MgHgGe2As4 in No. 82, -1.2% uniaxial strain along [001]
functional: PET-OMAD-S (machine-learned potential)
remark: without LO-TO splitting
highest optical phonon frequency at Γ: 290 cm⁻¹

ScAsSe3 in No. 11
functional: hybrid DFT (HSE06)
lowest q = 0 optical phonon frequency ν_opt (minus sign if imaginary): 30.76 cm⁻¹

CsRb2InBr3Cl in Pm
functional: DFT-LDA
hole eff. mass (directional harmonic avg.): 1.540 m_e
E_mix (ref. CsRb2InBr4 and CsRb2InCl4, both P2/m): 6.808 meV per atom

K2AlH5 in No. 123
functional: hybrid DFT (HSE06)
a: 5.854 Å
lattice parameter c: 3.629 Å
volumetric mass density: 1.472 g cm⁻³
nearest-neighbor distance averaged over all atoms: 2.004 Å